Task: estimate the r²SCAN result for AgCuAu2Sn2 (Immm).
Answer: largest Cu–ligand distance in the first coordination shell 3.040 Å

Task: estimate the r²SCAN result for Ru6CuRhAl16 (C2/m) (+1% biaxial strain in the (001) plane).
Answer: largest Cu–ligand distance in the first coordination shell 3.201 Å and lattice strain Δd/d<sub>0</sub> of the (001) planes -0.890 %

Task: estimate the r²SCAN result for PdAgCuO4 (Imma).
Answer: largest Cu–ligand distance in the first coordination shell 1.913 Å

Q: What does r²SCAN give for Cu2SnTe3 (Imm2) (at 3 GPa)?
A: The largest Cu–ligand distance in the first coordination shell is 2.537 Å and the ΔV/V<sub>0</sub> is -5.042 %.

Task: estimate the r²SCAN result for TiNiCu<sub>4</sub>Al<sub>2</sub> (Pmmm) (under biaxial strain of -2% in the (010) plane).
Answer: largest Cu–ligand distance in the first coordination shell 2.835 Å

Task: estimate the r²SCAN result for orthorhombic tricopper germanide (-2% uniaxial strain parallel to [100]).
Answer: largest Cu–ligand distance in the first coordination shell 2.687 Å and average transverse strain 0.711 %

Task: estimate the r²SCAN result for Ag<sub>9</sub>Cu (C2/m) (at a pressure of 8 GPa).
Answer: largest Cu–ligand distance in the first coordination shell 2.856 Å and ΔV/V<sub>0</sub> -6.065 %

Q: What does r²SCAN give for Cu<sub>2</sub>SiSe<sub>3</sub> (Cc) (under biaxial strain of -1.6% in the (010) plane)?
A: The largest Cu–ligand distance in the first coordination shell is 2.432 Å and the lattice strain Δd/d<sub>0</sub> of the (010) planes is 1.234 %.

Q: What does r²SCAN give for AgCu<sub>2</sub>Al (Pm) (+2.4% uniaxial strain parallel to [010])?
A: The largest Cu–ligand distance in the first coordination shell is 2.846 Å and the average transverse strain is -1.075 %.

Q: What does GGA-PBEsol give for V<sub>2</sub>Cu<sub>3</sub>Ni<sub>3</sub> (Pmmm) (+3.6% uniaxial strain parallel to [010])?
A: The largest Cu–ligand distance in the first coordination shell is 2.667 Å and the average transverse strain is -1.429 %.

Q: What does r²SCAN give for TaW<sub>3</sub>Cu<sub>2</sub> (Cmmm)?
A: The largest Cu–ligand distance in the first coordination shell is 3.255 Å.

Q: What does r²SCAN give for Zr<sub>2</sub>MnCu (Immm) (under biaxial strain of +1.5% in the (001) plane)?
A: The largest Cu–ligand distance in the first coordination shell is 3.272 Å and the lattice strain Δd/d<sub>0</sub> of the (001) planes is -1.422 %.

Task: estimate the r²SCAN result for Pd6CuAuIn2 (P-1) (-1.6% biaxial strain in the (001) plane).
Answer: largest Cu–ligand distance in the first coordination shell 2.962 Å and lattice strain Δd/d<sub>0</sub> of the (001) planes 1.437 %

Q: What does r²SCAN give for Y4CoCuS2 (Amm2) (+3% biaxial strain in the (001) plane)?
A: The largest Cu–ligand distance in the first coordination shell is 2.490 Å and the lattice strain Δd/d<sub>0</sub> of the (001) planes is -2.147 %.

Task: estimate the HSE result for RbKCu<sub>4</sub>Cl<sub>4</sub>I<sub>2</sub> (Pm) (under biaxial strain of +3% in the (100) plane).
Answer: largest Cu–ligand distance in the first coordination shell 2.848 Å and lattice strain Δd/d<sub>0</sub> of the (100) planes -3.800 %

Task: estimate the r²SCAN result for Cu2ZnGeSTe3 (Cm) (-1.2% biaxial strain in the (001) plane).
Answer: largest Cu–ligand distance in the first coordination shell 2.574 Å and lattice strain Δd/d<sub>0</sub> of the (001) planes 1.393 %

Q: What does HSE give for monoclinic ZnCu2GeS2Te2 (C2, No. 5) (biaxial ε_∥ = +1.2%, (001) plane)?
A: The largest Cu–ligand distance in the first coordination shell is 2.340 Å and the lattice strain Δd/d<sub>0</sub> of the (001) planes is -1.122 %.

Task: estimate the r²SCAN result for Pd5Cu (Cmmm) (+0.75% biaxial strain in the (001) plane).
Answer: largest Cu–ligand distance in the first coordination shell 2.726 Å and lattice strain Δd/d<sub>0</sub> of the (001) planes -1.094 %

Q: What does r²SCAN give for wurtzite-stannite Cu2ZnGeS4 (Pmn21)?
A: The largest Cu–ligand distance in the first coordination shell is 2.304 Å.

Q: What does r²SCAN give for Ag<sub>2</sub>AuCu<sub>5</sub> (Amm2) (at a pressure of 5 GPa)?
A: The largest Cu–ligand distance in the first coordination shell is 2.735 Å and the ΔV/V<sub>0</sub> is -3.165 %.

Task: estimate the HSE result for Cu<sub>2</sub>CdSiSe<sub>2</sub>Te<sub>2</sub> (Fmm2) (under biaxial strain of -2.25% in the (100) plane).
Answer: largest Cu–ligand distance in the first coordination shell 2.557 Å and lattice strain Δd/d<sub>0</sub> of the (100) planes 1.936 %

Task: estimate the r²SCAN result for Hf<sub>6</sub>Co<sub>4</sub>Cu<sub>5</sub>Au (Amm2) (at a pressure of 4 GPa).
Answer: largest Cu–ligand distance in the first coordination shell 3.152 Å and ΔV/V<sub>0</sub> -2.475 %

Q: What does r²SCAN give for Rh2NiCuAl4 (Amm2)?
A: The largest Cu–ligand distance in the first coordination shell is 3.195 Å.

Task: estimate the r²SCAN result for Cd5Cu (Cmmm) (at 4 GPa).
Answer: largest Cu–ligand distance in the first coordination shell 2.988 Å and ΔV/V<sub>0</sub> -5.167 %